Calculated properties

Calculations on Fe_2 cluster on the clean ZrN(100) surface (lowest flat-lying form) with r2SCAN+rVV10 yield a minimum Fe–Fe distance within the cluster of 2.27 Å, a nearest-neighbour distance to surface N of 1.88 Å, a total Bader charge of the cluster of -0.21 e, a cluster-projected net spin moment, Hirshfeld scheme of 6.0 Bohr magnetons and a cluster adhesion energy referenced to the unrelaxed gas-phase cluster in its supported shape (positive means bound) of 4.58 eV.
Calculations on 5-atom Fe cluster on the Ir(111) surface (lowest flat-lying form) with r2SCAN+rVV10 yield a minimum Fe–Fe distance within the cluster of 2.54 Å, a nearest-neighbour distance to surface Ir of 2.44 Å, a total Bader charge of the cluster of 2.28 e, a cluster-projected net spin moment, Hirshfeld scheme of 3.1 Bohr magnetons and a cluster adhesion energy referenced to the unrelaxed gas-phase cluster in its supported shape (positive means bound) of 15.49 eV.